Q: What does DFT-r2SCAN give for Cu3 Sn1 (P63/mmc, no. 194)?
A: The width of the hyperbolic range of photon energy is 0.00 eV, the chroma C* is 3, the lightness L* is 83.5, the redness a* is -3, the yellowness b* is 1 and the least plasma energy over polarisations is 7.36 eV.

Q: What does r2SCAN+rVV10 give for SbTe2Se6 (C2/m)?
A: The width of the hyperbolic range of photon energy is 0.00 eV, the chroma C* is 3, the lightness L* is 77, the redness a* is -1, the yellowness b* is -3 and the least plasma energy over polarisations is 1.57 eV.